Relaxed structures from a DFT study of interstitial B at the C core of the Frank partial of vacancy type in SiC (P63mc)

They can include metastable forms and reference structures, such as a clean host or a free molecule. Learned potentials proposed many of the starting structures, and made any amorphous part.

The defect in the dipole's cell (BC360Si360, charge -1), relaxed in r2SCAN:
721
Lattice="15.9459 -19.0004 0.0069 16.0182 19.0004 0.1043 0 0 12.3107" pbc="T T T"
C 14.194 -6.483 0.034
C 19.48 -6.547 0.059
Si 15.981 -5.927 0.051
Si 21.234 -5.866 0.064
C 16.033 -4.056 0.077
C 21.254 -3.999 0.08
Si 17.798 -3.436 0.087
Si 12.552 -3.323 0.053
C 17.887 -1.563 0.122
C 12.748 -1.503 0.08
Si 16.147 -0.933 0.12
Si 21.367 -0.912 0.133
Si 11.054 -0.834 0.073
C 11.175 0.953 0.142
Si 9.386 1.167 0.064
Si 14.413 1.555 0.148
C 9.051 2.964 0.079
C 14.311 3.417 0.119
C 19.505 3.423 0.132
Si 10.778 3.788 0.104
Si 21.259 3.992 0.131
Si 16.047 4.06 0.119
C 10.715 5.636 0.085
Si 7.13 5.745 0.059
C 16.023 5.933 0.101
C 21.285 5.853 0.099
Si 12.477 6.39 0.091
Si 17.781 6.572 0.101
C 7.132 7.657 0.058
C 12.477 8.265 0.079
C 17.773 8.462 0.085
Si 10.665 8.687 0.071
Si 15.997 9.079 0.082
C 7.206 -0.715 0.166
C 16.148 0.933 0.151
Si 19.552 1.552 0.193
C 21.287 0.917 0.282
B 8.6 -0.381 1.12
C 25.263 0.462 1.343
Si 6.124 0.166 1.401
C 16.782 -16.76 1.498
C 18.625 -14.209 1.539
C 13.238 -14.037 1.511
Si 15.038 -13.49 1.526
C 15.045 -11.569 1.547
C 9.736 -11.095 1.522
Si 13.289 -10.818 1.539
C 7.944 -8.386 1.513
Si 11.512 -8.137 1.536
C 11.512 -6.252 1.545
C 6.146 -5.69 1.504
Si 7.954 -5.238 1.515
C 7.979 -3.344 1.513
Si 9.831 -3.048 1.55
C 2.578 -2.928 1.482
Si 4.393 -2.344 1.47
C 10.043 -1.252 1.528
Si 24.234 -1.103 1.53
C 4.337 -0.395 1.462
Si 0.764 0.313 1.463
Si 27.186 0.531 1.485
C 6.325 2.258 1.53
Si 2.675 2.861 1.497
Si 20.416 -13.529 1.557
C 20.405 -11.593 1.576
Si 18.612 -11.001 1.565
C 18.599 -9.098 1.577
C 13.265 -8.925 1.551
C 23.925 -8.745 1.595
Si 16.83 -8.457 1.571
Si 22.118 -8.307 1.59
C 16.844 -6.567 1.588
C 22.116 -6.438 1.6
Si 18.61 -5.937 1.599
Si 13.333 -5.821 1.572
Si 23.863 -5.711 1.593
C 18.649 -4.064 1.621
C 13.392 -3.972 1.601
C 23.843 -3.891 1.589
Si 15.179 -3.412 1.617
Si 20.399 -3.404 1.626
Si 25.496 -2.979 1.587
C 29.096 -2.937 1.573
C 30.87 -0.311 1.564
C 27.369 2.522 1.57
Si 29.192 3.025 1.589
Si 8.053 3.276 1.617
Si 23.886 3.804 1.572
C 8.037 5.21 1.609
C 23.941 5.65 1.589
C 13.384 5.849 1.635
C 18.652 5.932 1.643
Si 25.762 6.008 1.606
Si 9.783 6.102 1.62
Si 15.136 6.539 1.637
Si 20.424 6.51 1.636
C 9.8 7.987 1.61
Si 7.984 8.375 1.596
C 15.129 8.424 1.623
C 20.422 8.39 1.622
Si 23.998 8.727 1.614
Si 13.335 8.946 1.617
Si 18.657 9.073 1.623
C 13.318 10.843 1.602
C 18.634 10.964 1.613
Si 11.51 11.3 1.595
Si 22.194 11.41 1.615
Si 16.85 11.627 1.606
C 11.49 13.213 1.585
C 16.819 13.543 1.593
Si 13.209 14.086 1.582
Si 18.612 14.155 1.594
Si 14.955 16.75 1.571
C 15.279 -1.547 1.654
C 20.501 -1.543 1.664
Si 13.544 -0.909 1.653
Si 18.743 -0.936 1.665
C 13.576 0.935 1.695
C 18.713 0.929 1.72
Si 11.829 1.521 1.71
Si 16.977 1.565 1.689
C 11.691 3.339 1.662
C 16.912 3.441 1.66
C 22.102 3.362 1.674
Si 13.424 3.997 1.655
Si 18.655 4.058 1.666
Si 22.18 1.517 1.86
C 8.169 -0.014 2.503
Si 24.485 1.278 2.827
C 14.041 -16.693 3.023
Si 15.878 -16.103 3.039
Si 5.28 -4.975 3.037
C 5.276 -3.048 3.026
Si 7.088 -2.561 3.004
C 6.91 -0.521 2.966
C 1.66 -0.337 3.015
Si 3.484 0.287 3.013
C 3.57 2.225 3.049
C 15.918 -14.175 3.064
Si 17.721 -13.564 3.079
Si 12.389 -13.296 3.053
C 17.721 -11.64 3.099
C 12.388 -11.381 3.074
Si 15.946 -10.971 3.091
Si 21.266 -10.889 3.121
Si 10.642 -10.564 3.063
C 15.935 -9.073 3.104
C 21.252 -8.998 3.126
C 10.602 -8.673 3.072
Si 14.178 -8.361 3.094
Si 19.473 -8.437 3.121
Si 24.797 -8.04 3.134
Si 8.844 -7.851 3.056
C 14.193 -6.482 3.11
C 19.481 -6.548 3.136
C 24.797 -6.169 3.131
C 8.825 -5.96 3.052
Si 15.98 -5.927 3.127
Si 21.235 -5.867 3.141
Si 10.652 -5.568 3.091
Si 26.517 -5.269 3.13
C 10.695 -3.706 3.123
Si 12.532 -3.322 3.14
Si 22.992 -3.316 3.126
C 26.488 -3.34 3.125
Si 28.15 -2.335 3.106
C 23.163 -1.42 3.1
C 28.052 -0.271 3.051
Si 29.951 0.353 3.096
Si 5.394 2.898 3.064
C 24.705 3.096 3.091
Si 26.551 3.327 3.117
C 5.385 4.868 3.097
C 26.608 5.25 3.142
Si 7.121 5.742 3.135
Si 23.083 6.333 3.139
C 7.13 7.654 3.133
Si 10.661 8.684 3.148
C 10.662 10.565 3.135
C 15.97 10.977 3.148
Si 14.171 11.552 3.14
Si 19.527 11.575 3.15
C 14.135 13.49 3.126
C 19.5 13.485 3.139
Si 15.913 14.182 3.129
C 15.876 16.108 3.118
Si 17.693 16.738 3.122
C 16.031 -4.056 3.151
C 21.255 -4 3.156
Si 17.796 -3.436 3.162
C 17.881 -1.563 3.196
C 12.64 -1.492 3.181
Si 10.889 -0.867 3.151
Si 16.139 -0.931 3.191
Si 21.369 -0.912 3.209
C 10.968 0.92 3.244
C 16.142 0.935 3.222
Si 14.404 1.555 3.215
C 8.986 2.896 3.204
C 14.312 3.415 3.192
C 19.508 3.424 3.208
Si 10.737 3.763 3.189
Si 21.261 3.993 3.208
Si 16.048 4.06 3.194
C 10.695 5.619 3.167
C 16.022 5.933 3.178
C 21.286 5.853 3.177
Si 12.465 6.381 3.169
Si 17.78 6.572 3.179
C 23.082 8.206 3.151
C 12.472 8.259 3.157
C 17.773 8.461 3.165
Si 21.324 8.955 3.16
Si 15.995 9.077 3.16
C 21.298 10.84 3.155
Si 19.558 1.553 3.267
C 21.292 0.917 3.358
Si 9.159 1.069 3.568
C 25.262 0.462 4.421
C 7.97 -3.321 4.546
Si 6.188 0.235 4.509
C 16.777 -16.757 4.583
C 18.621 -14.205 4.621
C 13.238 -14.036 4.59
Si 15.039 -13.49 4.605
Si 20.41 -13.522 4.642
C 15.046 -11.57 4.626
C 9.736 -11.094 4.6
Si 18.61 -11 4.644
Si 13.29 -10.819 4.616
C 13.267 -8.926 4.628
Si 16.83 -8.457 4.648
C 7.943 -8.389 4.593
Si 11.514 -8.141 4.616
C 11.518 -6.26 4.628
Si 13.336 -5.823 4.649
C 6.151 -5.683 4.579
Si 7.956 -5.229 4.574
C 2.591 -2.916 4.562
Si 4.409 -2.322 4.565
Si 24.234 -1.103 4.608
C 4.383 -0.371 4.552
C 30.872 -0.309 4.646
Si 0.763 0.317 4.557
Si 27.186 0.531 4.564
C 6.321 2.287 4.614
C 27.369 2.522 4.648
Si 2.662 2.87 4.593
C 20.403 -11.589 4.656
C 18.598 -9.098 4.655
C 23.924 -8.744 4.672
Si 22.117 -8.306 4.668
C 16.843 -6.567 4.664
C 22.116 -6.438 4.678
Si 18.609 -5.937 4.675
Si 23.863 -5.711 4.67
C 18.65 -4.064 4.695
C 13.395 -3.972 4.674
C 23.843 -3.891 4.666
Si 15.18 -3.413 4.69
Si 20.4 -3.404 4.701
Si 9.798 -3.004 4.663
Si 25.496 -2.978 4.665
C 29.097 -2.936 4.652
C 15.272 -1.547 4.718
C 20.502 -1.544 4.738
Si 13.535 -0.911 4.715
Si 18.745 -0.936 4.737
C 13.564 0.932 4.744
Si 29.193 3.026 4.669
Si 8.025 3.323 4.717
C 11.691 3.325 4.72
C 16.917 3.442 4.732
Si 23.887 3.804 4.65
Si 13.424 3.993 4.723
Si 18.658 4.058 4.741
C 8.027 5.232 4.694
C 23.941 5.65 4.667
C 13.381 5.846 4.71
C 18.653 5.933 4.72
Si 25.762 6.008 4.684
Si 9.779 6.106 4.7
Si 15.135 6.539 4.713
Si 20.425 6.51 4.714
C 9.798 7.989 4.689
Si 7.981 8.378 4.673
C 15.127 8.424 4.701
C 20.423 8.39 4.702
Si 23.998 8.726 4.693
Si 13.333 8.944 4.694
Si 18.659 9.076 4.702
C 13.318 10.843 4.68
C 18.637 10.97 4.693
Si 11.509 11.3 4.672
Si 22.197 11.412 4.693
Si 16.853 11.63 4.684
C 11.49 13.214 4.663
C 16.825 13.549 4.672
Si 13.209 14.087 4.661
Si 18.62 14.164 4.676
Si 14.956 16.751 4.654
C 9.921 -1.168 4.793
C 18.719 0.929 4.791
Si 11.815 1.505 4.766
Si 16.986 1.566 4.754
C 22.103 3.362 4.752
Si 22.181 1.517 4.938
C 8.747 -0.082 5.178
C 7.258 -0.55 5.797
Si 24.484 1.278 5.905
Si 7.163 -2.503 6.049
C 14.041 -16.692 6.104
Si 15.879 -16.102 6.126
C 15.918 -14.174 6.145
Si 12.389 -13.295 6.131
Si 10.642 -10.563 6.142
Si 8.846 -7.844 6.13
C 8.829 -5.947 6.12
Si 5.303 -4.948 6.115
C 5.329 -3.01 6.097
C 1.687 -0.329 6.097
C 28.052 -0.27 6.129
Si 3.527 0.294 6.107
C 3.582 2.232 6.133
Si 17.721 -13.563 6.164
C 17.721 -11.64 6.18
C 12.388 -11.38 6.152
Si 15.946 -10.97 6.169
Si 21.263 -10.884 6.202
C 15.936 -9.073 6.182
C 21.25 -8.994 6.204
C 10.601 -8.672 6.151
Si 14.178 -8.361 6.172
Si 19.472 -8.435 6.199
Si 24.797 -8.038 6.211
C 14.194 -6.482 6.187
C 19.48 -6.546 6.213
C 24.796 -6.168 6.209
Si 15.981 -5.927 6.203
Si 21.234 -5.866 6.218
Si 10.658 -5.562 6.166
Si 26.517 -5.268 6.208
C 16.034 -4.057 6.225
C 21.254 -4 6.233
C 10.707 -3.699 6.194
Si 17.798 -3.437 6.237
Si 12.549 -3.326 6.218
Si 22.992 -3.316 6.203
C 26.488 -3.34 6.203
Si 28.15 -2.334 6.185
C 23.163 -1.42 6.177
Si 29.952 0.354 6.178
Si 5.403 2.912 6.159
C 24.704 3.096 6.169
Si 26.55 3.327 6.195
C 5.385 4.876 6.179
C 26.607 5.25 6.22
C 10.699 5.615 6.239
Si 7.115 5.763 6.217
Si 23.083 6.334 6.218
Si 12.468 6.382 6.245
C 7.126 7.668 6.211
C 23.082 8.207 6.231
C 12.472 8.26 6.234
C 17.774 8.464 6.242
Si 10.662 8.688 6.225
Si 21.325 8.959 6.238
Si 15.997 9.081 6.237
C 10.663 10.568 6.212
C 21.302 10.846 6.234
C 15.973 10.982 6.225
Si 14.173 11.554 6.216
Si 19.535 11.587 6.228
C 14.139 13.494 6.203
C 19.518 13.503 6.216
Si 15.919 14.187 6.208
C 15.886 16.114 6.197
Si 17.709 16.747 6.207
C 17.887 -1.564 6.266
C 12.705 -1.501 6.268
Si 10.995 -0.852 6.283
Si 16.147 -0.933 6.256
Si 21.369 -0.913 6.285
C 11.075 0.939 6.344
C 16.157 0.933 6.279
Si 14.427 1.557 6.264
Si 19.557 1.553 6.343
C 9.006 2.874 6.26
C 14.321 3.418 6.256
C 19.507 3.423 6.285
Si 10.753 3.756 6.256
Si 21.261 3.993 6.286
Si 16.054 4.062 6.265
C 16.026 5.934 6.253
C 21.286 5.853 6.255
Si 17.783 6.574 6.255
C 21.291 0.917 6.435
Si 9.25 1.026 6.539
Si 6.391 0.232 7.51
C 25.26 0.463 7.499
Si 7.97 -5.212 7.647
C 8.006 -3.312 7.611
C 2.621 -2.901 7.637
Si 4.457 -2.301 7.637
C 4.512 -0.359 7.593
Si 0.781 0.317 7.639
Si 27.184 0.532 7.642
C 16.788 -16.756 7.664
C 18.626 -14.207 7.704
C 13.237 -14.036 7.668
Si 15.038 -13.489 7.684
Si 20.416 -13.529 7.73
C 15.045 -11.568 7.704
C 20.405 -11.591 7.737
C 9.735 -11.094 7.677
Si 18.611 -11 7.724
Si 13.289 -10.818 7.694
C 18.598 -9.097 7.733
C 13.266 -8.925 7.706
C 23.924 -8.741 7.75
Si 16.83 -8.457 7.726
C 7.946 -8.379 7.67
Si 22.116 -8.304 7.746
Si 11.513 -8.137 7.695
C 16.844 -6.566 7.741
C 11.516 -6.253 7.707
Si 13.338 -5.824 7.728
C 6.163 -5.669 7.656
Si 23.862 -5.71 7.748
C 23.842 -3.89 7.744
Si 9.829 -2.99 7.738
Si 25.495 -2.978 7.743
C 29.099 -2.934 7.729
Si 24.232 -1.102 7.686
C 30.878 -0.307 7.722
C 6.382 2.29 7.678
C 27.368 2.523 7.726
Si 2.683 2.863 7.684
Si 29.191 3.027 7.748
Si 23.885 3.804 7.728
C 23.94 5.65 7.745
Si 11.51 11.302 7.749
C 11.491 13.215 7.74
C 16.835 13.556 7.749
Si 13.211 14.089 7.738
Si 14.961 16.755 7.732
C 22.115 -6.436 7.755
Si 18.609 -5.936 7.753
C 18.65 -4.063 7.773
C 13.402 -3.976 7.754
Si 15.19 -3.415 7.768
Si 20.4 -3.404 7.779
C 15.311 -1.553 7.795
C 20.503 -1.544 7.815
Si 13.591 -0.907 7.793
Si 18.746 -0.936 7.812
C 13.654 0.935 7.804
Si 11.94 1.542 7.81
Si 16.983 1.564 7.829
Si 8.062 3.346 7.767
C 11.727 3.352 7.784
C 16.914 3.442 7.809
C 22.101 3.362 7.831
Si 13.448 4.009 7.793
Si 18.657 4.058 7.818
C 8.035 5.248 7.757
C 13.395 5.857 7.784
C 18.654 5.933 7.797
Si 25.761 6.008 7.761
Si 9.787 6.114 7.772
Si 15.143 6.545 7.788
Si 20.425 6.511 7.791
C 9.8 7.994 7.764
Si 7.983 8.383 7.751
C 15.131 8.428 7.777
C 20.423 8.392 7.779
Si 23.999 8.731 7.771
Si 13.336 8.948 7.77
Si 18.66 9.08 7.778
C 13.319 10.845 7.756
C 18.641 10.976 7.768
Si 22.202 11.423 7.771
Si 16.857 11.636 7.762
Si 18.634 14.178 7.754
C 10.007 -1.159 7.853
C 18.717 0.928 7.866
Si 22.177 1.516 8.017
C 8.838 -0.067 8.144
C 7.411 -0.564 8.828
Si 24.482 1.278 8.984
Si 7.191 -2.495 9.115
C 14.041 -16.691 9.179
Si 15.88 -16.102 9.2
C 15.918 -14.173 9.221
Si 17.721 -13.562 9.24
Si 12.388 -13.294 9.208
C 12.387 -11.38 9.229
Si 15.947 -10.97 9.247
Si 10.641 -10.562 9.219
C 10.6 -8.671 9.227
Si 14.179 -8.362 9.25
Si 8.847 -7.834 9.21
C 8.83 -5.931 9.203
Si 10.658 -5.547 9.247
Si 5.311 -4.932 9.193
C 5.349 -2.995 9.175
C 1.716 -0.329 9.158
C 28.051 -0.27 9.205
Si 3.624 0.271 9.203
C 3.624 2.22 9.215
C 24.703 3.096 9.247
C 17.72 -11.639 9.257
Si 21.266 -10.883 9.279
C 15.936 -9.073 9.26
C 21.251 -8.993 9.282
Si 19.472 -8.434 9.277
Si 24.798 -8.038 9.29
C 14.197 -6.484 9.265
C 19.479 -6.545 9.291
C 24.796 -6.167 9.287
Si 15.983 -5.928 9.282
Si 21.234 -5.865 9.297
Si 26.517 -5.268 9.285
C 16.038 -4.058 9.305
C 21.253 -3.999 9.312
C 10.71 -3.679 9.279
Si 17.802 -3.437 9.317
Si 12.558 -3.322 9.296
Si 22.991 -3.316 9.282
C 26.487 -3.339 9.28
Si 28.151 -2.333 9.261
C 17.898 -1.565 9.347
C 12.758 -1.503 9.335
C 23.16 -1.419 9.255
Si 16.163 -0.933 9.34
Si 11.07 -0.826 9.334
Si 29.953 0.354 9.251
C 11.233 0.962 9.342
Si 5.466 2.859 9.252
C 9.065 2.958 9.295
Si 26.549 3.328 9.273
C 14.322 3.421 9.34
Si 10.794 3.793 9.32
Si 16.055 4.062 9.346
C 5.406 4.858 9.259
C 26.607 5.251 9.297
C 10.719 5.639 9.313
Si 7.124 5.763 9.292
C 16.027 5.935 9.331
C 21.285 5.853 9.332
Si 23.083 6.334 9.295
Si 12.481 6.393 9.321
Si 17.784 6.574 9.332
C 7.129 7.669 9.288
C 23.082 8.209 9.307
C 12.478 8.267 9.311
C 17.775 8.464 9.318
Si 10.666 8.69 9.302
Si 21.326 8.961 9.315
Si 15.998 9.082 9.313
C 10.664 10.57 9.289
C 21.304 10.849 9.309
C 15.973 10.982 9.3
Si 14.174 11.555 9.293
Si 19.538 11.59 9.305
C 14.14 13.494 9.279
C 19.525 13.507 9.295
Si 15.921 14.189 9.284
C 15.891 16.114 9.271
Si 17.723 16.75 9.282
Si 21.365 -0.913 9.364
C 16.169 0.932 9.367
Si 9.46 1.174 9.395
Si 14.443 1.56 9.355
Si 19.55 1.552 9.423
C 19.504 3.423 9.364
Si 21.258 3.992 9.364
C 21.285 0.917 9.514
C 25.26 0.462 10.576
C 16.789 -16.758 10.732
C 13.237 -14.036 10.745
C 7.946 -8.38 10.746
C 6.16 -5.67 10.736
Si 7.964 -5.195 10.736
C 7.98 -3.277 10.724
C 2.605 -2.928 10.714
Si 4.443 -2.29 10.716
C 4.45 -0.419 10.71
Si 7.109 0.189 10.735
Si 0.784 0.313 10.695
Si 27.185 0.531 10.719
Si 2.686 2.861 10.742
C 18.628 -14.207 10.774
Si 15.038 -13.489 10.76
Si 20.421 -13.53 10.796
C 15.045 -11.569 10.781
C 20.407 -11.591 10.81
C 9.735 -11.093 10.755
Si 18.613 -11.001 10.8
Si 13.29 -10.819 10.772
C 18.599 -9.097 10.811
C 13.267 -8.926 10.784
C 23.925 -8.743 10.828
Si 16.83 -8.457 10.804
Si 22.117 -8.305 10.824
Si 11.514 -8.14 10.769
C 16.843 -6.566 10.821
C 22.116 -6.436 10.833
C 11.52 -6.262 10.777
Si 18.609 -5.936 10.833
Si 13.339 -5.826 10.804
Si 23.863 -5.711 10.826
C 13.406 -3.979 10.83
C 23.842 -3.89 10.822
Si 15.192 -3.415 10.847
Si 25.495 -2.978 10.82
Si 9.802 -2.929 10.803
C 29.098 -2.935 10.805
C 10.01 -1.069 10.848
Si 24.232 -1.102 10.764
C 30.878 -0.309 10.792
C 6.49 2.295 10.78
C 27.368 2.522 10.803
Si 29.191 3.026 10.823
Si 8.101 3.366 10.834
Si 23.885 3.804 10.805
C 8.055 5.26 10.83
C 23.94 5.65 10.822
Si 25.761 6.008 10.839
Si 9.797 6.12 10.85
C 9.805 7.998 10.841
Si 7.985 8.379 10.83
Si 23.999 8.732 10.848
Si 13.337 8.949 10.849
C 13.32 10.846 10.834
C 18.637 10.97 10.842
Si 11.51 11.301 10.828
Si 22.202 11.423 10.847
Si 16.853 11.631 10.838
C 11.491 13.215 10.818
C 16.826 13.546 10.825
Si 13.21 14.088 10.815
Si 18.623 14.168 10.83
Si 14.96 16.753 10.803
C 18.649 -4.063 10.854
Si 20.399 -3.404 10.859
C 15.323 -1.553 10.876
C 20.501 -1.544 10.897
Si 13.607 -0.906 10.872
Si 18.744 -0.937 10.898
C 9.015 0.246 10.856
C 13.651 0.937 10.9
Si 11.932 1.54 10.905
Si 16.977 1.563 10.921
C 11.718 3.353 10.875
C 16.91 3.441 10.893
C 22.101 3.361 10.908
Si 13.443 4.007 10.879
Si 18.654 4.057 10.899
C 13.394 5.857 10.865
C 18.652 5.932 10.876
Si 15.143 6.544 10.868
Si 20.424 6.51 10.869
C 15.132 8.428 10.854
C 20.422 8.391 10.855
Si 18.659 9.077 10.854
C 18.712 0.928 10.953
Si 22.176 1.516 11.094
Si 24.483 1.278 12.061
C 1.672 -0.337 12.238
Si 3.538 0.262 12.19
C 14.042 -16.693 12.254
Si 15.88 -16.104 12.27
C 15.919 -14.175 12.296
Si 17.722 -13.564 12.312
Si 12.388 -13.295 12.286
C 17.721 -11.64 12.333
C 12.387 -11.38 12.307
Si 15.947 -10.97 12.324
Si 10.641 -10.562 12.297
C 15.936 -9.073 12.337
C 10.6 -8.67 12.304
Si 14.178 -8.361 12.328
Si 8.844 -7.838 12.287
C 8.824 -5.939 12.283
Si 10.656 -5.56 12.304
Si 5.28 -4.969 12.27
C 10.708 -3.703 12.316
C 5.287 -3.066 12.262
Si 7.107 -2.564 12.293
Si 28.151 -2.335 12.338
C 23.161 -1.42 12.334
C 28.053 -0.271 12.282
Si 29.954 0.353 12.325
C 3.603 2.217 12.269
Si 5.446 2.877 12.286
C 24.704 3.096 12.324
Si 26.549 3.327 12.35
C 5.399 4.863 12.325
C 15.879 16.108 12.347
Si 17.703 16.74 12.344
Si 21.268 -10.889 12.355
C 21.253 -8.997 12.359
Si 19.474 -8.437 12.354
Si 24.798 -8.04 12.368
C 24.797 -6.169 12.364
Si 26.517 -5.269 12.363
Si 22.992 -3.316 12.36
C 26.488 -3.34 12.357
C 26.607 5.25 12.375
Si 23.083 6.334 12.372
C 23.082 8.207 12.383
Si 21.324 8.958 12.391
C 10.664 10.568 12.368
C 21.3 10.844 12.384
C 15.971 10.978 12.379
Si 14.172 11.553 12.372
Si 19.527 11.576 12.382
C 14.136 13.491 12.357
C 19.501 13.48 12.373
Si 15.915 14.182 12.359
